Simulation summary

[LAK with a full core hole on r2SCAN geometries] amorphous InGaZnO4, O atom (neighbours Ga at 1.89 Å (which has 6 O), In at 2.11 Å (5 O), In at 2.26 Å (4 O); 2.88 Å from the defect) at an O vacancy (charge 0; the missing O was bonded to 2 In and 1 Ga; nearest metals Ga at 1.7 Å, In at 1.9 Å, In at 2.7 Å, In at 3.5 Å and In at 3.6 Å), 1 eV broadening, energy scale calibrated to ZnO's measured peak (remark: such values missed their lab check; a learned potential made the glass): E_onset (O K-edge, σ = 0.25 Mb) = 530.86 eV, O K-edge XAS centroid (528–548 eV) = 538.34 eV, O K-edge NEXAFS peak position (1st of 4) = 531.9 eV, photon energy of O K-edge absorption peak 2 of 4 = 534.5 eV, oxygen K-edge NEXAFS peak position (3rd peak out of 4) = 538.3 eV, O K-edge XAS peak position (4th of 4 peaks) = 540.7 eV
[r2SCAN with half a core hole] amorphous In-Ga-Zn oxide (In:Ga:Zn = 1:3:2), O atom (neighbours Ga at 1.88 Å (which has 4 O), Ga at 1.90 Å (4 O), Ga at 1.99 Å (5 O); 3.3 Å from the defect) at an O vacancy (charge +2; the missing O was bonded to 1 In, 1 Ga and 1 Zn; nearest metals Zn at 2.4 Å, In at 2.5 Å, Ga at 2.8 Å, Zn at 3.1 Å and Zn at 3.3 Å), 1 eV broadening, energy scale calibrated to ZnO's measured peak (remark: such values missed their lab check; a learned potential made the glass): E_onset (O K-edge, σ = 0.25 Mb) = 532.57 eV, O K-edge XAS centroid (528–548 eV) = 539.09 eV, O K-edge NEXAFS peak position (1st of 3) = 534.9 eV, photon energy of O K-edge absorption peak 2 of 3 = 537.0 eV, oxygen K-edge NEXAFS peak position (3rd peak out of 3) = 542.5 eV